| Crystal | Space group | System | observed | Functional | Remark | Result |
|---|---|---|---|---|---|---|
| ordered AlP0.8Sb0.2 | I-4 | - | - | r²SCAN | - | lowest optical phonon at the zone centre (negative if imaginary) 123.8 cm⁻¹; mean lattice thermal conductivity at 300 K 30.89 W/(m K); lattice thermal conductivity across the c axis at 300 K 31.42 W/(m K); lattice thermal conductivity along the c axis at 300 K 29.83 W/(m K); mean lattice thermal conductivity at 300 K with a single isotope of each element 31.23 W/(m K) |
| Ga6N2P3As | P3m1 | +3% biaxial strain in the (0001) plane | - | HISS | - | computed band gap 0.00 eV |
| ordered ZnS0.75Te0.25 | I-42m | - | - | r²SCAN+D4 | - | mean electron mass 0.19 m_e |
| NaBaLaBr6 | P3 | - | - | MS2 | - | computed band gap 3.62 eV |
| SrSnZnSb2 | Cmc21 | - | - | HSE06 | - | energy of formation -0.46 eV/atom |
| CdHgZn6Te8 | P3m1 | - | - | PET-MAD-S 1.6 (machine-learned potential) | - | shear modulus (Hill average) 20.47 GPa; Young's modulus (Hill average) 53.20 GPa; elastic constant C11 72.41 GPa; elastic constant C12 31.81 GPa; elastic constant C13 25.72 GPa; elastic constant C33 87.83 GPa |
| RbKAuBi | Ama2 | - | - | r²SCAN | - | computed smallest direct gap 1.290 eV |
| La2Ni2GeSi | P-6m2 | - | - | PET-OMat-S (machine-learned potential) | - | lowest optical phonon at the zone centre (negative if imaginary) 71.04 cm⁻¹ |
| TaNSe | C2/m | - | - | HSE06 | - | volume 20.8 Å³/atom |
| Y3ScS8 | P1 | - | - | r²SCAN | - | mean electron mass 0.49 m_e |
| SrYPt2 | Amm2 | - | - | r²SCAN | - | energy of formation -1.06 eV/atom |
| Al4NP2Bi | P-4m2 | - | - | HSE06 | - | computed band gap 0.00 eV |
| SnGeSTe | R3m | +1.6% biaxial strain in the (0001) plane | - | evGW0@r²SCAN | doubtful: the gap is so narrow that the bands may be crossed or inverted | computed band gap 0.04 eV |
| Cd5MgS4Te2 | P3m1 | - | - | PBEsol | - | shear modulus (Hill average) 14.90 GPa; Young's modulus (Hill average) 40.75 GPa; elastic constant C11 72.11 GPa; elastic constant C12 42.89 GPa; elastic constant C13 37.80 GPa; elastic constant C33 79.28 GPa |
| VIr2Rh | P4/mmm | +2% biaxial strain in the (110) plane | - | HSE06 | - | lowest optical phonon at the zone centre (negative if imaginary) 39.88 cm⁻¹ |
| BaRhIrGa2 | I-4m2 | - | - | PBEsol | - | bulk modulus 76 GPa |
| Hg6ZnS2Se5 | R3m | - | - | Stillinger-Weber (force field) | - | volume 26.4 Å³/atom |
| HfTi3Zn2 | P4mm | - | - | vdW-DF-cx | - | density of states within about 0.2 eV of the Fermi level 0.964 states/eV per atom |
| Sc2ZnAl3 | R-3m | - | - | HSE06 | - | elastic constant C33 185.5 GPa; elastic constant C44 66.32 GPa; Poisson's ratio (Hill average) 0.200; longitudinal speed of sound in a polycrystal 7.012 km/s; transverse speed of sound in a polycrystal 4.296 km/s; elastic Debye temperature 540.8 K |
| Ta2Ni3Ir | R-3m | - | - | HSE06 | - | lowest optical phonon at the zone centre (negative if imaginary) 18.07 cm⁻¹ |
| CaSn2 | P-3m1 | +4.5% uniaxial strain along [11-20] | - | r²SCAN | - | computed band gap 0.00 eV |
| MgSiPBi | I2_12_12_1 | - | - | BEEF-vdW | - | volume 26.8 Å³/atom |
| Cd4S2SeTe | Amm2 | - | - | HSE06 | - | mean electron mass 0.13 m_e |
| CsKBi2O4 | C2 | - | - | r²SCAN+D3(BJ) | - | mean electronic relative permittivity 3.803; long-wavelength refractive index (mean over directions) 1.950 |
| YScOSe2 | P4/nmm | - | - | HISS+SOC | - | computed smallest direct gap 0.833 eV |
| moganite (SiO2) | C2/c | +1% biaxial strain in the (010) plane | unstrained SiO2 (α-quartz, P3121): band gap 8.9 eV | HISS | - | computed band gap 8.80 eV |
| Be2Ge2PBiAs2 | C2 | - | - | PBEsol | - | energy of formation -0.05 eV/atom |
| HfSn3S3Se5 | P3m1 | +1.5% uniaxial strain along [11-20], other dimensions held | - | r²SCAN+D3(BJ) | - | computed band gap 0.78 eV |
| trirutile ZnTa2O6 | - | - | - | WC | doubtful: it includes the strain energy of another functional's geometry | energy of formation -2.57 eV/atom |
| BeZn5O6 | P31m | - | - | r²SCAN | - | energy of formation -1.83 eV/atom |
| B3N2P | I-4m2 | at 10 GPa | - | PBEsol | - | lowest optical phonon at the zone centre (negative if imaginary) 348.7 cm⁻¹; mean lattice thermal conductivity at 300 K 264.8 W/(m K); lattice thermal conductivity across the c axis at 300 K 296.6 W/(m K); mean lattice thermal conductivity at 300 K with a single isotope of each element 295.0 W/(m K) |
| TiTaGe | I4/mmm | - | - | PET-OMat-S (machine-learned potential) | - | bulk modulus 142 GPa |